Calculated properties

HISS predicts that Ba2YS3 (11-20) (space group P-3m1, #164) (12.5 Å slab) has a calculated band gap of 0.00 eV.

r2SCAN predicts that Hf3NbCN2 (100) (space group I4mm, #107) (6.7 Å slab) has a surface energy of 1.70 J/m².

MEAM (force field) gives Mn3Fe3Ni4 (110) (space group P4/mmm, #123) (6.9 Å slab) a surface energy of 1.92 J/m².

r2SCAN gives the (11-20) surface of Sr2Ag6Sn (space group P-3m1) (11.9 Å film) a mean distance to the nearest neighbour of 2.887 Å, a distance between the film's outermost nuclei of 11.62 Å and a shortest distance between two atoms of 2.727 Å.

SCAN gives MgAgInSe3 (space group Cm) (remark: doubtful) a hole mass (harmonic mean over directions) of 0.858 m_e.

r2SCAN+D3(BJ) gives substitutional B on the C site (BC) (site 3 of 5) in HfZr3MoC5 (space group R3m, #160) (1 in every 15 substituted) (remark: doubtful: it includes the strain energy of another functional's geometry) a substitution energy of 1.38 eV.

PBEsol predicts that CuCoAs (space group P4/nmm, #129) has a lattice constant a of 3.684 Å and a lattice constant c of 5.639 Å.

PBEsol gives Sc6Sb5Te (space group C2/m, #12) a calculated band gap of 0.00 eV.

r2SCAN+D3(BJ)-ATM predicts that neutral interstitial Ge (Ge_i) in Ge5Si3C6 (space group P1, #1) (28-atom host supercell, chemical potentials taken from the elemental phases) has a formation energy of 4.74 eV.

r2SCAN gives Hf2Au3Cu (110) (space group P4mm, #99) (4.9 Å slab) a work function of 4.45 eV.

HSE12 gives Cd substituting for Zn in Na2ZnGe2Se6 (space group Fmmm) (1 in 4) a calculated widest gap near the Fermi level of 2.766 eV and a calculated gap between filled and empty levels of 2.766 eV. In experiments on undoped Na2ZnGe2Se6 (tetragonal), the band gap is 2.36 eV.

SOGGA predicts that Y5RhAu4 (space group P4/mmm, #123) (remark: doubtful: it includes the strain energy of another functional's geometry) has a formation energy of -0.80 eV per atom.

r2SCAN+SOC predicts that Ta5Nb3W8 (space group Cmm2, #35) has a density of states within about 0.4 eV of the Fermi level of 0.770 states/eV per atom.

optB88-vdW predicts that the (101) surface of Hf3Ge2 (space group P4/mbm) (6.5 Å film) has a density of states within about 0.2 eV of the Fermi level of 0.915 states/eV per atom.

r2SCAN gives substitutional In on the vanadium site (In_V) in Ba2VS4 (space group I4/mmm, #139) (1 in every 5 substituted) a density of states within about 0.4 eV of the Fermi level of 0.281 states/eV per atom, a spin polarisation near the Fermi level of 77.22 %, a net spin moment of the cell of 3 μB and a largest spin moment on one atom of 0.906 μB.

r2SCAN-L gives substitutional In on the Zn site (InZn) (8-fold site) in CaCu2Zn9 (space group P6/mmm, #191) (1 in every 27 substituted) (remark: doubtful: it includes the strain energy of another functional's geometry) a substitution energy of -0.09 eV.

HSE06+D3(BJ) gives substitutional Bi on the Te site (BiTe) in CdI2-type TiTe2 (1 in every 18 substituted) a density of states within about 0.4 eV of the Fermi level of 0.285 states/eV per atom.

r2SCAN predicts that substitutional Mn on the Mg site (MnMg) in MgCu5 (space group P6/mmm, #191) (1 in every 6 substituted) has a substitution energy of 0.67 eV.

r2SCAN gives BaZnSe2 (001) (space group Pnma, #62) (15.2 Å slab) an electron affinity of 3.08 eV.

r2SCAN predicts that Al4GaN3As2 (space group P1, #1) has a mean electron effective mass of 0.32 electron masses.

r2SCAN predicts that Zr2Ir6B (111) (space group Fm-3m, #225) (9.3 Å slab) has a surface energy of 2.53 J/m².

rev-vdW-DF2 predicts that Ag substituting for Sn in chalcopyrite ZnSnP2 (space group I-42d) (1 in 8) (remark: doubtful: it includes the strain energy of another functional's geometry) has a substitution energy of 2.13 eV.

PBEsol predicts that GeSc2Te4 (100) (space group I-4m2, #119) (8.7 Å slab) has a calculated smallest direct gap of 0.640 eV.

PBEsol gives PdAu12Ag3 (space group P4/mmm, #123) a density of states within about 0.4 eV of the Fermi level of 0.315 states/eV per atom.

HSE06 gives Cd2SePo (space group I-42d, #122) a calculated band gap of 0.61 eV.

optPBE-vdW gives a neutral La vacancy in LaMnO3 (space group Pnma) (40-atom cell) a net spin moment of the cell of 29 μB and a largest spin moment on one atom of 3.322 μB.

HSE03 predicts that substitutional Sn on the Al site (SnAl) (site 3 of 4) in Al4Hf2ZrC6 (space group R3m, #160) (1 in every 16 substituted) has a density of states within about 0.4 eV of the Fermi level of 0.085 states/eV per atom.

HSE03 predicts that RhNiP (10-10) (space group P-62m, #189) (20.4 Å slab) (remark: doubtful: it includes the strain energy of another functional's geometry) has a surface energy of 1.72 J/m².

HISS predicts that Ni3In (311) (space group Pm-3m, #221) (4.4 Å slab) (remark: doubtful: it includes the strain energy of another functional's geometry) has a surface energy of 0.95 J/m².

TASK predicts that MgCd2Se3 (space group Cc, #9) has a calculated band gap of 2.81 eV.

AM05 predicts that Mg6SeS5 (space group Pm, #6) has a hole mass (harmonic mean over directions) of 0.838 m_e.

TASK predicts that CsC2O2 (space group C2/m, #12) has a calculated widest gap near the Fermi level of 3.413 eV and a calculated gap between filled and empty levels of 3.413 eV.